MgZr$_{5}$Sb$_{3}$ (P6$_{3}$/mcm) / DFT (r2SCAN) / energy above hull: 63 meV/atom
Y$_{5}$Ge$_{3}$/AlGaN$_{2}$ (000$\bar{1}$) / DFT (r2SCAN) / interface energy: 0.21 J/m²